## cubic-derived (Fm-3m) HfO2 (100) film with 6 layers of metal ions and vacuum on both sides, H2O coverage of 2 per 25 Å² on each side
HSE06 on r2SCAN+rVV10 geometries results
remark: not checked against measurements; the film left that phase as it relaxed, and what it became depends on the search
slab energy in excess of the bulk crystal and free H2O at 0 K, divided by the total area of both surfaces: -0.506 J/m^2
ΔE vs. bulk m-phase (P21/c) and free H2O at 0 K: 103.5 meV per cation

## a free-standing (011) film of 8 cation layers cut from polar orthorhombic (Pca21) Hf0.5Zr0.5O2, polar axis c, Hf and Zr in alternate planes, at -1.5% biaxial strain, bare
HSE06 on r2SCAN+rVV10 geometries results
remark: not checked against measurements; includes the effect of the field from its faces' net charge; it may have no barrier to the lower form; only metastable
slab excess energy over the equally strained bulk, divided by the combined area of both faces: 1.694 J/m^2
energy with respect to strain-free monoclinic bulk (P21/c): 564.9 meV per cation

## substrate-free ZrO2 film with a thickness of 3 cation layers, cut parallel to the (001) plane of the polar Pca21 crystal, polar axis [001], no adsorbates
PBEsol on r2SCAN+rVV10 geometries results
remark: not checked against measurements; includes the effect of the field from its faces' net charge; it may have no barrier to the lower form; only metastable
surface excess energy per unit area relative to the parent crystal, averaged over both sides: 2.072 J/m^2
ΔE vs. bulk monoclinic (P21/c): 1202.9 meV per cation

## isolated SnO2(001) slab of 2 cation planes built from the α-PbO2-like Pbcn phase, Miller indices referred to a 4.7 × 5.7 × 5.2 Å cell, clean surface
PBEsol on r2SCAN+rVV10 geometries results
remark: not checked against measurements; the film left that phase as it relaxed, and what it became depends on the search
surface excess energy per unit area relative to the parent crystal, averaged over both sides: 1.393 J/m^2
energy relative to bulk rutile (P42/mnm): 1219.3 meV per cation
magnitude of the vacuum-level step across the film: 0.00 eV

## free-standing wz-GaN(0001) (bulk space group P6_3mc, thickness of 6 cation layers), 2×2 slab model with a 35 Å² cross section, F⁻/H⁺ added to the positive/negative side, 1 per side
LDA on r2SCAN+rVV10 geometries results
remark: not checked against measurements; the relaxation didn't fully converge; unsure, as the film's gap is nearly or fully closed in r2SCAN+rVV10; without spin, though a triplet is lower in r2SCAN+rVV10; includes the effect of the field from its faces' net charge; it may have no barrier to the lower form; only metastable
slab energy in excess of the bulk crystal and free HF at 0 K, divided by the total area of both surfaces: 2.030 J/m^2
total energy referenced to the bulk P63mc wurtzite crystal and isolated HF molecules (T = 0 K): 371.0 meV per cation
formation energy per pair of surface charges from the clean film and HF (negative when energetically favoured): -5.229 eV